Calculated properties

Q: What does r2SCAN meta-GGA give for an O atom (bonded to 1 In and 2 Ga; to 1 In, 2 Ga and 1 Zn without the defect; 1.71 Å from the defect) at interstitial H (charge -1; as a hydroxyl; nearest metals Zn at 2.1 Å, Ga at 2.3 Å, Ga at 2.5 Å, In at 2.9 Å and In at 3.2 Å) in amorphous InGaZnO4 (cooled at 270 K/ps) (remark: not checked against measurements; a learned potential made the glass; metals trap two of the electrons, and in HSE06 such forms are almost never as stable as charge +1; includes a lasting rearrangement of the glass; without the cell's charged background, about 0.2 eV higher per unit of positive charge; with the core hole its sign may differ)?
A: The O 1s binding energy shift in the initial-state approximation, relative to the O mean in the pristine film is 0.02 eV and the initial-state ΔBE(O 1s) vs. the same atom without the defect is -0.65 eV.